(101)-oriented alpha-cristobalite SiO2 with 4.9 Q3 Si-OH surface sites per nm², band of the Hf-O stretch of O bonded to Hf and In (mixed with the motion of the slab's own bonds; one mode per cell) at the reacting site after the step Hf-O-H* + InMe3 → Hf-O-InMe2* + CH4 (earlier: HfCl4 binds at O-H and loses Cl as HCl, then H2O replaces the grafted group's Cl with OH, releasing HCl (three times)), 1.6 nm² cell | r²SCAN+rVV10 (remark: not checked against measurements; the product may have lower forms; less sure, as it couples to atoms that were held) | per-cell infrared absorption intensity for light polarized normal to the surface: 45 km/mol